Crystal & Space group & Theory & Result \\
\hline
triclinic F6 Fe1 Ge1 & P$\bar{1}$, no. 2 & r2SCAN+U & elastic constant (C45) -8.3 GPa; elastic constant (C46) -6.7 GPa; elastic constant (C56) -4.9 GPa \\
orthorhombic Rh5 Sn3 & Cmmm, no. 65 & r²SCAN & volume 16 Å³/atom \\